First-principles data

Si2GeO6 (space group C222, orthorhombic) by MACE-MPA-0+D3(BJ) (machine-learned potential) (remark: doubtful: the cell and its end members may not have kept one structure) → mixing energy relative to SiO2 and GeO2 in the P6222 structure 3.934 meV/atom